First-principles data

Crystal; Symmetry; System; Theory; Remark; Result
NiPt₄(110); I4/m; 12.9 Å film; DFT-LDA; -; WF 5.61 eV
GeRh₂SiZn₄(112̄0); P6̄m2; 4.1 Å film; DFT (PBEsol); -; surface formation energy 1.47 J/m²
PdPt3Ge2; Pmc21; (110) surface, 9.9 Å film; HSE06 hybrid DFT; -; WF 4.84 eV
Pb₃S₂Sn₂Te₃; Cm; aluminum atom occupying a tin lattice site (Al(Sn)) (next to 3 S and 3 Te), 1 in 6; DFT-LDA; doubtful: it includes the strain energy of another functional's geometry; energy of substitution -0.03 eV
Ge₂PdYZn; I4̄m2; lithium atom occupying a palladium lattice site (Li(Pd)), 1 in 5; HSE06 hybrid DFT; -; DOS near EF (about ±0.4 eV) 0.178 states/eV per atom
As₃Se₄; -; antimony atom occupying an arsenic lattice site (Sb(As)) (site 1 of 2) in a sheet, 1 in 12; DFT (PBEsol); -; WF 4.53 eV
Pd₃Pt₅(110); P4/mmm; 3.9 Å film; r2SCAN+rVV10; doubtful; DOS near EF (about ±0.2 eV) 1.714 states/eV per atom
Hf₅N₄; R3̄m; titanium atom occupying a hafnium lattice site (Ti(Hf)) (site 1 of 3), 1 in 20; r2SCAN meta-GGA; -; DOS near EF (about ±0.4 eV) 0.421 states/eV per atom
HfTiSnS6; R3; sheet, 2 layers; N12-SX; doubtful: the cells may differ in a second way, such as a distortion that only some of them made, so their differences needn't come from the stated change; conduction band minimum below the vacuum level 5.72 eV
HfSe₃Te₃TiZr; Cm; -; rev-vdW-DF2; -; enthalpy of formation -1.04 eV/atom
A15 AuV₃; -; iron atom occupying a vanadium lattice site (Fe(V)), 1 in 24; DFT (PBEsol); -; "DOS near EF (about ±0.4 eV) 1.361 states/eV per atom; spin polarization near the Fermi level -2.55 %; largest atomic spin magnetic moment 1.504 Bohr magnetons"
MgS₈V₄(001); F4̄3m; 4.9 Å film; HSE06 hybrid DFT; doubtful: the cells may be in different spin or electronic states, so their differences needn't come from the stated change; calculated electronic band gap 1.29 eV
FeMn₂Sn; Cmcm; -; PET-OMat-S (machine-learned potential); -; enthalpy of formation 0.07 eV/atom
CsNa₂Se₄Ta; I4̄2m; -; MACE-MPA-0 (machine-learned potential); -; enthalpy of formation -1.07 eV/atom
BaInPt₂Sn(010); P2₁/m; 7.0 Å film; HSE06 hybrid DFT; -; calculated electronic band gap 0.00 eV
IrMgP(010); P2₁/c; 7.7 Å film; v2-sregTM; -; WF 4.34 eV